DFT results

Within r2SCAN+rVV10, Al3GaInSb5 in R3m is found to have a direction-averaged hole mass mh (harmonic mean) of 0.152 m₀.
GaBN2 in Pmc21 was studied in PET-MAD-S 1.6 (machine-learned potential), where its GaN–BN mixing energy (P63mc endmembers as reference) equals 238.6 meV atom⁻¹.